First-principles data

When the (110) surface of ZnSe (F-43m) is measured, the surface energy is 0.6 J/m² ((110) face, fracture energy, fracture experiments). The (110) surface of zinc-blende ZnSe in F-43m (11.8 Å film) was studied in revPBE (remark: doubtful: it includes the strain energy of another functional's geometry), where its surface formation energy equals 0.2 J/m2.
A (010)-oriented surface of monoclinic CoFe₃NiPd in Cm (5.4 Å film) was studied in DFT-r2SCAN (remark: doubtful: it includes the strain energy of another functional's geometry), where its surface formation energy equals 2.2 J/m2.
Experimentally, SiO2 (amorphous) has a mean surface energy of 0.26 J/m² (296 K, total surface energy, anhydrous, heat of solution). Within r²SCAN+D4, the (001) surface of stishovite (SiO2) in P42/mnm (8.1 Å film) (remark: doubtful: it includes the strain energy of another functional's geometry) is found to have a surface formation energy of 3.1 J/m2.
Within DFT-PBEsol, a (11-20)-oriented surface of hexagonal MoNiP₂ in P6₃/mmc (8.3 Å film) is found to have a surface formation energy of 2.2 J/m2.
Within DFT-r2SCAN, the (100) surface of TaVN in P4/nmm (6.1 Å film) (remark: doubtful: it includes the strain energy of another functional's geometry) is found to have a surface formation energy of 3.1 J/m2.
Within vdW-DF-cx, a (100)-oriented surface of tetragonal O₅PTa in P4/nmm (16.2 Å film) (remark: doubtful: it includes the strain energy of another functional's geometry) is found to have a surface formation energy of 1.5 J/m2.
Within DFT-PBEsol, a (100)-oriented surface of tetragonal Ir₂NiSi₆ in I4/mmm (3.9 Å film) is found to have a surface formation energy of 1.6 J/m2.
Within WC, a (100)-oriented surface of tetragonal HfO₂ in P4₂/nmc (5.4 Å film) (remark: doubtful: it includes the strain energy of another functional's geometry) is found to have a surface formation energy of 2.1 J/m2.
A (001)-oriented surface of orthorhombic N₅Ta₃ (15.4 Å film) was studied in DFT-PBEsol, where its surface formation energy equals 1.9 J/m2.
Within optB88-vdW, a (001)-oriented surface of tetragonal MoW₂ in I4/mmm (18.9 Å film) is found to have a surface formation energy of 4.1 J/m2.
A (010)-oriented surface of monoclinic AlBN₂ in Cm (8.2 Å film) was studied in PET-OMat-S (machine-learned potential), where its surface formation energy equals 1.4 J/m2.
A (010)-oriented surface of orthorhombic ordered Zr₀.₅Ti₀.₅Si₂ in Amm2 (7.2 Å film) was studied in DFT-PBE (remark: doubtful: it includes the strain energy of another functional's geometry), where its surface formation energy equals 1.9 J/m2.
A (10-10)-oriented surface of rhombohedral ordered Sc₀.₅Ga₀.₅N in R-3m (3.6 Å film) was studied in DFT (LDA) (remark: doubtful: it includes the strain energy of another functional's geometry), where its surface formation energy equals 2.0 J/m2.
Within PET-OMat-S (machine-learned potential), a (11-20)-oriented surface of hexagonal AlCCrNb in P-6m2 (7.4 Å film) is found to have a surface formation energy of 2.4 J/m2.
Within DFT-r2SCAN, a (0001)-oriented surface of trigonal AlCoW in P3₁12 (4.3 Å film) (remark: doubtful: it includes the strain energy of another functional's geometry) is found to have a surface formation energy of 1.9 J/m2.
Within DFT-r2SCAN, a (101)-oriented surface of tetragonal B₂C₂Y in P4/mbm (7.3 Å film) (remark: doubtful: it includes the strain energy of another functional's geometry) is found to have a surface formation energy of 2.0 J/m2.
Within r²SCAN+rVV10, a (001)-oriented surface of natroxalate (CNaO₂) (15.6 Å film) (remark: doubtful: it includes the strain energy of another functional's geometry) is found to have a surface formation energy of 2.0 J/m2.
The (11-20) surface of GaAlNAs in P3m1 (7.2 Å film) was studied in DFT-PBE, where its surface formation energy equals 0.1 J/m2.
Within DFT-PBEsol, a (11-20)-oriented surface of rhombohedral AgAl in R-3m (7.4 Å film) (remark: doubtful: it includes the strain energy of another functional's geometry) is found to have a surface formation energy of 1.0 J/m2.
Within revPBE, a (100)-oriented surface of MnP-type NiSi (10.4 Å film) (remark: doubtful: it includes the strain energy of another functional's geometry) is found to have a surface formation energy of 1.9 J/m2.
A (001)-oriented surface of orthorhombic NiSiTi in Pnma (7.0 Å film) was studied in DFT-PBE, where its surface formation energy equals 2.6 J/m2.
A (001)-oriented surface of tetragonal Si₂W in I4/mmm (3.9 Å film) was studied in AM05 (remark: doubtful: it includes the strain energy of another functional's geometry), where its surface formation energy equals 2.9 J/m2.
The (001) surface of SrZrO3 in Pnma (5.8 Å film) was studied in MACE-MPA-0 (machine-learned potential), where its surface formation energy equals 1.0 J/m2.
A (11-20)-oriented surface of rhombohedral GeTe (6.2 Å film) was studied in PET-MAD-S 1.6 (machine-learned potential), where its surface formation energy equals 0.4 J/m2.
A (010)-oriented surface of monoclinic ordered PtGe₀.₅Si₀.₅ in P2₁/m (3.6 Å film) was studied in PET-OMat-S (machine-learned potential), where its surface formation energy equals 0.8 J/m2.
Within SevenNet-l3i5 (machine-learned potential), a (001)-oriented surface of tetragonal Ba₂IrO₄ in I4/mmm (6.5 Å film) is found to have a surface formation energy of 0.4 J/m2.
A (010)-oriented surface of orthorhombic AlAs₃Ga₂ in Imm2 (18.3 Å film) was studied in vdW-DF-cx (remark: doubtful: it includes the strain energy of another functional's geometry), where its surface formation energy equals 0.8 J/m2.
Within DFT-r2SCAN, a (110)-oriented surface of orthorhombic B₂Co₃Fe in Fmm2 (3.6 Å film) (remark: doubtful: it includes the strain energy of another functional's geometry) is found to have a surface formation energy of 2.6 J/m2.
Experimentally, Ti (phase not stated) has a mean surface energy of 1.69 J/m² (solid-vapor, at the melting point). The (11-20) surface of Ti in P6/mmm (6.8 Å film) was studied in DFT-PBEsol, where its surface formation energy equals 2.3 J/m2.
The (11-20) surface of WC-type MoN in P-6m2 (4.3 Å film) was studied in DFT-PBE, where its surface formation energy equals 2.0 J/m2.
A (100)-oriented surface of epsilon-AuSn₂ (7.1 Å film) was studied in PET-OMAD-S (machine-learned potential), where its surface formation energy equals 0.7 J/m2.
Within PET-OMat-S (machine-learned potential), a (111)-oriented surface of cubic Cd₃Nb in Pm-3m (7.3 Å film) is found to have a surface formation energy of 1.2 J/m2.